According to r2SCAN+rVV10, SiH3(NMe2) adsorbed on bare C54-TiSi2(001) (coverage 0.64 per nm², intact) (remark: the thin slab distorts; the surface is metastable, as it has a lower form) has a length of the shortest adsorbate-to-surface Si-Ti bond of 2.68 Å, a length of the shortest adsorbate-to-surface N-Ti bond of 2.21 Å, a length of the shortest adsorbate-to-surface H-Ti bond of 1.82 Å, a largest Δd(Si-N) on adsorption of 0.263 Å, a largest Δd(Si-H) on adsorption of 0.259 Å and a largest Δd(C-N) on adsorption of 0.032 Å.